When the (100) orthorhombic Ga2AlN2P surface (space group Imm2) (d_slab = 5.1 Å) is calculated with GAM, the EA is 3.90 eV.

We ran DFT (r2SCAN) on the (001) orthorhombic Al2GeO5 surface (space group Cmcm) (d_slab = 4.7 Å) and found that its EA is 2.85 eV.

We ran DFT-PBEsol on a neutral Sn-on-Se antisite (2-fold site) in a sheet of Sn3Se3S (28-atom cell) (remark: doubtful) and found that its EA is 4.39 eV.

When the (100) surface of KNa2CrO4 (space group I-42m) (14.4 Å film) is calculated with HISS, the EA is 3.27 eV.

We ran TASK on V_Br (q = 0) in a sheet of ScOBr (24 atoms per supercell) (remark: doubtful) and found that its EA is 3.31 eV.

We ran DFT (r2SCAN) on the (010) monoclinic La2MnNiO6 surface (d_slab = 10.8 Å) and found that its EA is 4.31 eV.

When the (010) orthorhombic cesium bromide CsBr3 surface (space group Pnma) (d_slab = 16.4 Å) is calculated with DFT-PBEsol, the EA is 3.83 eV.

We ran TASK on the (001) orthorhombic barium cadmium sulfide BaCdS2 surface (space group Pnma) (d_slab = 13.8 Å) and found that its EA is 2.75 eV.

When the (11-20) rhombohedral Hg2Zn3Se3Te2 surface (space group R3m) (d_slab = 8.5 Å) is calculated with HSE12, the EA is 3.84 eV.

When the (110) orthorhombic gallium tantalum oxide GaTaO4 surface (space group Pnc2) (d_slab = 8.5 Å) is calculated with hybrid DFT (HSE06), the EA is 4.40 eV.

We ran HISS on the (010) surface of GaAl3P2Sb2 (space group Cm) (4.1 Å film) and found that its EA is 3.54 eV.

When a (100)-oriented slab of ordered In0.5Ga0.5N (~8 Å thick ({11-20} of the parent hexagonal lattice)) is calculated with vdW-DF3-opt2, the EA is 5.08 eV.

We ran DFT (r2SCAN) on the (100) tetragonal strontium cobalt nitride SrCo2N2 surface (space group I4/mcm) (d_slab = 6.0 Å) and found that its EA is 2.95 eV.

When Al substituting for Cu in a sheet of Cu2CrSe4 (1 in 8) is calculated with DFT-PBEsol, the EA is 4.89 eV.

When the (100) surface of NaBTiO4 (space group I-4) (4.9 Å film) is calculated with DFT (r2SCAN), the EA is 1.55 eV.

When the (100) monoclinic LiSbS surface (space group P2_1/m) (d_slab = 8.8 Å) is calculated with DFT (LDA), the EA is 4.22 eV.

We ran DFT (LDA) on the (010) orthorhombic ytterbium nickel carbide YbNiC2 surface (space group Amm2) (d_slab = 4.5 Å) (remark: 4f levels left out) and found that its EA is 4.16 eV.

We ran r²SCAN+rVV10 on the (110) tetragonal NiAsO4 surface (space group I4_1md) (d_slab = 13.2 Å) and found that its EA is 7.39 eV.

When the (010) monoclinic magnesium cadmium oxide MgCd2O3 surface (space group Cc) (d_slab = 10.4 Å) is calculated with DFT (r2SCAN), the EA is 4.36 eV.

When a 2D sheet of monoclinic HfSeTe (space group P2_1/m) (1 ML) is calculated with HSEsol (remark: doubtful: this k-mesh is coarse for a metal), the EA is 4.81 eV.

We ran hybrid DFT (HSE06) on the (11-20) rhombohedral Cd4ZnSe2Te3 surface (space group R3m) (d_slab = 6.6 Å) and found that its EA is 3.62 eV.

We ran hybrid DFT (HSE06) on a sheet of SnGeS2Se2 (space group P21/m) (1 layer) (remark: doubtful) and found that its EA is 5.56 eV.

When the (11-20) CaAl2Si2-type BaMg2As2 surface (space group P-3m1) (d_slab = 6.7 Å) is calculated with r²SCAN+rVV10, the EA is 2.98 eV.

We ran HISS on the (100) tetragonal rubidium lithium zinc oxide RbLiZnO2 surface (space group I-4m2) (d_slab = 7.0 Å) and found that its EA is 1.86 eV.